Calculated properties

1. δ-Al3Pd2, zirconium on the aluminum site (6-fold site), 3.7% Zr: HSE06 electronic DOS in a window of about ±0.4 eV centered on the Fermi energy 0.206 states/eV per atom
2. HfCoAl2, (001) film, about 13 Å thick (on the ordered crystal's own axes): HISS work function 3.94 eV
3. hexagonal GaCrMg14 (P-6m2), neutral magnesium vacancy defect (next to 12 Mg), 32-atom cell: PBEsol+DMFT largest screened d-shell local moment in the paramagnetic phase 4.165 Bohr magnetons, largest instantaneous d-electron local moment 4.252 Bohr magnetons
4. tetragonal Ga2ZnZr (P4/mmm): PBEsol electronic DOS in a window of about ±0.4 eV centered on the Fermi energy 0.273 states/eV per atom
5. monoclinic ordered W0.75Mo0.25 (C2/m), niobium on the molybdenum site, 1 in 8: r2SCAN electronic DOS in a window of about ±0.4 eV centered on the Fermi energy 0.455 states/eV per atom
6. CeCuOTe (P4/nmm): LDA electronic DOS in a window of about ±0.2 eV centered on the Fermi energy 1.877 states/eV per atom, spin polarization near the Fermi level 96.26 %, highest spin magnetic moment among all atomic sites 0.900 Bohr magnetons
7. (010) orthorhombic V3C surface (Pnma), 9.8 Å film: HSE06 (remark: doubtful: it includes the strain energy of another functional's geometry) surface energy σ 3.13 J m⁻²
8. (100) orthorhombic Cu3Ca2O5 surface (Cmmm), 7.7 Å film: HISS work function 5.12 eV
9. CuAl2-type NiTa2, vanadium on the nickel site, 1 in 8: HISS electronic DOS in a window of about ±0.4 eV centered on the Fermi energy 0.643 states/eV per atom
10. tetragonal Ti4CSb2 (I4/mmm): PBEsol bulk modulus 124 GPa
11. trigonal In2SrGe2O8 (P-3): r2SCAN shear modulus (VRH average) 20.84 GPa, VRH Young's modulus 57.55 GPa, single-crystal elastic constant C11 119.3 GPa, single-crystal elastic constant C12 69.36 GPa, single-crystal elastic constant C13 61.40 GPa, single-crystal elastic constant C33 103.0 GPa
12. (010) monoclinic AlInTe3 surface (Cc), 19.3 Å film: r2SCAN calculated E_gap 1.08 eV
13. monoclinic Ni2VTiSiGe3 (C2/m): MACE-MPA-0 (machine-learned potential) Debye temperature from elastic wave velocities 342.2 K
14. cubic VMg2O4 (Fd-3m), niobium on the vanadium site, 1 in 4: PBEsol a 8.390 angstrom, average distance from the dopant site to its 4 nearest neighbors 1.861 angstrom, relative change in volume per atom 2.270 %
15. Y6Al2N (Fm-3m), (111) surface, 11.0 Å film: r2SCAN+SOC work function 3.54 eV
16. monoclinic Ti3KO6 (P21/m): LDA (remark: doubtful: it includes the strain energy of another functional's geometry) enthalpy of formation -3.30 eV/atom
17. CuCoS2 (R-3m), (11-20) surface, 8.3 Å film: r2SCAN surface energy σ 0.85 J m⁻²
18. triclinic NbRbI5Cl (P1): PET-OMAD-S (machine-learned potential) bulk modulus 9 GPa
19. monoclinic PdIrHf2 (C2/m): r2SCAN average volume per atom 18.2 Å³/atom
20. tetragonal AgPd2Sc2 (P4/mbm), neutral scandium on the silver site, 30-atom cell, from the pure elements: SevenNet-l3i5 (machine-learned potential) defect formation energy -0.38 eV
21. Hf5MoN6 (P-62m), (10-10) surface, 4.6 Å film: r2SCAN work function 3.83 eV
22. 2H-TaS2 (P63/mmc), Ge substituting for S, 1 in 16: HSE06 electronic DOS in a window of about ±0.4 eV centered on the Fermi energy 0.457 states/eV per atom
23. monoclinic W2NbS3Se3 (Cm): vdW-DF (remark: doubtful: it includes the strain energy of another functional's geometry) enthalpy of formation -0.83 eV/atom
24. orthorhombic SnPd3La (Imma): PBEsol vt (polycrystal) 1.784 km s⁻¹, Debye temperature from elastic wave velocities 220.2 K
25. Cu3Au-type Ag3Au: HISS electronic DOS in a window of about ±0.4 eV centered on the Fermi energy 0.234 states/eV per atom
26. hexagonal ordered CaCuAs0.5Sb0.5 (P-6m2): MACE-MPA-0 (machine-learned potential) enthalpy of formation -0.72 eV/atom
27. monoclinic Ag5AuY6 (P2/m): PET-OMat-S (machine-learned potential) shear modulus (VRH average) 27.22 GPa, VRH Young's modulus 71.86 GPa, VRH Poisson's ratio 0.320, longitudinal sound speed in the polycrystalline material 3.748 km s⁻¹, vt (polycrystal) 1.930 km s⁻¹, Debye temperature from elastic wave velocities 222.9 K
28. monoclinic CdPSe2S (C2/m), sheet, 2 layers: r2SCAN+D3(BJ) ionisation energy 6.00 eV
29. (001) monoclinic GaCuOS surface (P21/c), 8.8 Å film: HSE06 calculated E_gap 2.48 eV
30. TiRuRhIn (F-43m): N12 (remark: doubtful: it includes the strain energy of another functional's geometry) enthalpy of formation -0.59 eV/atom
31. (110) cubic GaInLaCa surface (F-43m), 5.3 Å film: PBEsol electronic DOS in a window of about ±0.2 eV centered on the Fermi energy 1.000 states/eV per atom
32. Ca2MgSe3 (Immm), (100) surface, 6.1 Å film: PBEsol+D3(BJ) (remark: doubtful: it includes the strain energy of another functional's geometry) surface energy σ 1.22 J m⁻²